Calculated properties

DFT (PBEsol) gives a random distribution of Ti on the Al sublattice of ruthenium aluminide in Pm-3m, no. 221 (Al-site fraction 6%, overall site fraction 2.8/100) a density ρ of 8.09 g/cm3 and a volume change relative to the perfect crystal with the same number of lattice sites (uncertainty at least 0.5 percentage points) of 0.5 %. PBEsol (partly with r2SCAN force constants) + T-matrix and Boltzmann transport gives the point defect Cl_i in 4H-silicon carbide (4H phase at 300 K, 1 × 10^20 cm^-3 of defects with charge +1, in the relaxation time approximation, ignoring scattering by free carriers) (remark: the same calculation in r2SCAN missed its lab check on dopants that give free carriers; the defect's scattering is probably a little low) a phonon frequency at 50% thermal conductivity accumulation of 2.6 THz and a phonon mean free path at 50% cumulative thermal conductivity of 1300 nm.